LAK on r2SCAN geometries predicts that a Zn atom (bonded to 4 O; 3.40 Å from the defect) at an O vacancy holding one H (charge +1; as H on metal; the missing O was bonded to 1 In, 1 Ga and 2 Zn; nearest metals Ga at 1.9 Å, Zn at 2.0 Å, In at 2.5 Å, Zn at 2.6 Å and Zn at 3.3 Å) in amorphous In-Ga-Zn oxide (In:Ga:Zn = 1:1:4) (remark: such values missed their lab check; a learned potential made the glass) has a quadrupole coupling C_Q of ⁶⁷Zn of 18.9 MHz.
r2SCAN predicts that a Zn atom (with a share of the trapped electrons; neighbours O at 1.92 and 1.94 Å; nearest metal Ga at 2.55 Å; 1.4 Å from the defect) at an O vacancy (charge 0; the missing O was bonded to 1 Ga and 2 Zn; nearest metals Zn at 1.4 Å, Zn at 1.6 Å, Ga at 1.6 Å, Zn at 3.5 Å and Ga at 3.6 Å) in low-density amorphous InGaZnO4 (5.24 g/cm³) (remark: such values missed their lab check; a learned potential made the glass) has a quadrupole coupling C_Q of ⁶⁷Zn of 43.8 MHz and a field-gradient asymmetry η of 0.19.
r2SCAN gives a Zn atom (bonded to 5 O; 3.40 Å from the defect) at interstitial H (charge -1; as H on metal; nearest metals Zn at 1.6 Å, Zn at 1.7 Å, Ga at 2.3 Å, Zn at 2.9 Å and Zn at 3.0 Å) in amorphous In-Ga-Zn oxide (In:Ga:Zn = 1:3:6) (remark: such values missed their lab check; a learned potential made the glass; usually not the lowest form at this charge) a quadrupole coupling C_Q of ⁶⁷Zn of 8.1 MHz and a field-gradient asymmetry η of 0.54.
HSE06 on r2SCAN geometries predicts that a Zn atom (bonded to 4 O; 3.49 Å from the defect) at an O vacancy holding one H (charge -1; as H on metal; the missing O was bonded to 1 In, 1 Ga and 1 Zn; nearest metals In at 2.0 Å, Zn at 2.1 Å, Ga at 2.6 Å, Ga at 3.2 Å and Zn at 3.5 Å) in amorphous phase of In-Ga-Zn-O with 1:2:1 cation stoichiometry (remark: such values missed their lab check; a learned potential made the glass; metals trap two of the electrons, and in HSE06 such forms are almost never as stable as charge +1; includes a lasting rearrangement of the glass) has a quadrupole coupling C_Q of ⁶⁷Zn of 18.2 MHz.